Compound  Case  Method  Remark  Result
aluminum–nitrogen-vacancy complex, with aluminum on the boron sublattice, in a free-standing hexagonal BN monolayer  -  r2SCAN+rVV10  the conduction band edge is a weakly bound state; such values missed their lab check  (+/0) donor level below the conduction band 4.04 eV; (0/-) acceptor level below the conduction band 1.36 eV
N_O in amorphous In-Ga-Zn-O (In:Ga:Zn = 1:1:2)  oxygen position formerly bound to one gallium (1.83 Å) and three zinc atoms (1.95, 1.97, 2.05 Å)  DFT-r2SCAN  a learned potential made the glass; not checked against measurements, and a related check on crystals missed; the RPA puts such levels lower in energy; one site in one model  (+/-) transition level below the conduction band 1.18 eV